Calculated properties

Formula & Case & Theory & Local spin population from Voronoi analysis [electrons] \\
\hline
Si & substitutional Al dopant paired with an interstitial Fe atom, charge 0, spin 3/2, about Cs symmetry, nucleus: Fe with 9 Si at 2.45 to 2.80 Å and 1 Al at 2.46 Å, part of the defect and with the most spin & r2SCAN on HSE06 geometries & 2.596 \\
zinc-blende SiC & N incorporated on the C sublattice paired with a C vacancy defect, 3C polytype, charge 0, spin 1/2, about Cs symmetry, nucleus: Si with 4 C at 1.88 to 1.89 Å, 3.05 Å from the atom with the most spin, mean of 2 alike & PBEsol on HSE06 geometries & 0.010 \\